Calculated properties

α-cristobalite SiO2(101) at a coverage of 4.9 NH2 nm⁻², band of the wag of NH2 bonded to Hf and Si (the higher in wavenumber of 2 such; one mode per cell) at the reacting site after the step N-H* + HfCl4 → N-HfCl3* + HCl, 1.6 nm² cell by PBEsol (remark: not checked against measurements; one of several forms of this termination; the product may have lower forms) -> infrared intensity (per cell, field normal to the surface) 82 km/mol
otherwise H-covered Si(110), band of the Si-H stretch of SiH bonded to Ge and two Si (one mode per cell) at the reacting site before the step SiH2Cl2(g) → SiHCl2* + H* (at two bonded surface atoms (bare Ge and bare Ge)), 1.3 nm² cell by PBEsol (remark: not checked against measurements) -> infrared intensity (per cell, field normal to the surface) 6.6 km/mol
β-Si3N4(0001) with NH2 and NH coverages of 6.0 and 6.0 nm⁻², band of the antisymmetric N-H stretch of hydrogen-bonded NH2 bonded to Hf and Si (one mode per cell) at the reacting site after the step N-H* + Hf(OMe)4 → N-Hf(OMe)3* + MeOH, 1.5 nm² cell by rev-vdW-DF2 (remark: not checked against measurements; the product may have lower forms) -> infrared intensity (per cell, field normal to the surface) 19 km/mol